First-principles data

Formula & Symmetry & Case & Theory & Remark & Density of states within about 0.2 eV of the Fermi level [states/eV per atom] \\
\hline
CuInSn$_{2}$ & P4/mmm & (110) slab, 4.5 Å slab & GGA-PBEsol & doubtful & 0.505 \\
Ta$_{3}$Al & Cmcm & - & r2SCAN+SOC & - & 0.468 \\
TaMo$_{2}$Si$_{6}$ & C2/m & (100) slab, 5.9 Å slab & r²SCAN & - & 0.362 \\
Tc2P3 & - & (100) film, about 10 Å thick & HSE & - & 0.343 \\